{"formula": "cubic V", "sg": "Im3̄m", "case": "(110) face, film thickness 8.4 Å", "xc": "DFT-PBEsol", "surface formation energy [J/m²]": 2.7, "measured": "V (bcc, Im-3m): mean surface energy 2.5 J/m²"}